Computed values

[DD-PBE0 on HSE06 geometries] Si (silicon), Mg at an interstitial site, charge +1, spin 1/2, about Td symmetry, nucleus: Si with 4 Si at 2.35 to 2.36 Å, 9.74 Å from the atom with the most spin, mean of 12 alike (remark: probably depends on the cell's size; sensitive to the k-mesh; the isotropic part lacks core polarization): isotropic hyperfine constant a(²⁹Si) = -3.91 MHz, A_dip(²⁹Si) (A∥ = A_iso + 2A_dip) = -0.26 MHz
[r2SCAN on HSE06 geometries] 4H-SiC (P63mc), Ta on Si's site, 4H polytype, charge 0, spin 1/2, on the quasi-cubic site of Si, about C1 symmetry, nucleus: Si with 4 C at 1.86 to 1.91 Å, 3.04 Å from the atom with the most spin (remark: not fully relaxed; the isotropic part lacks core polarization): isotropic hyperfine constant a(²⁹Si) = -76.8 MHz, A_dip(²⁹Si) (A∥ = A_iso + 2A_dip) = -1.88 MHz
[HSE] β-Si3N4 (P63/m), Al on Si's site next to Hf on Si's site, charge 0, spin 1/2, about Cs symmetry, nucleus: Si with 4 N at 1.73 to 1.75 Å, 3.26 Å from the atom with the most spin, mean of 2 alike (remark: the isotropic part lacks core polarization): isotropic hyperfine constant a(²⁹Si) = 4.47 MHz, A_dip(²⁹Si) (A∥ = A_iso + 2A_dip) = -0.49 MHz